Crystal & Space group & Functional & Result \\
\hline
Sr4SbPBr2 & I-4m2, tetragonal & optB88-vdW & directionally averaged hole effective mass (harmonic mean) 0.546 m0; Voigt–Reuss–Hill shear modulus 19.73 GPa; VRH Young's modulus 48.76 GPa; highest Gamma-point phonon wavenumber of the calculated cell 255.1 1/cm; mixing energy relative to Sr2SbBr and Sr2PBr in the I41/amd structure 14.06 meV atom⁻¹; Voigt-Reuss-Hill Poisson ratio ν_VRH 0.235 \\
BaSrBi2O2S3 & Cm, monoclinic & MACE-MPA-0 (machine-learned potential) & formation enthalpy -1.6 eV atom⁻¹ \\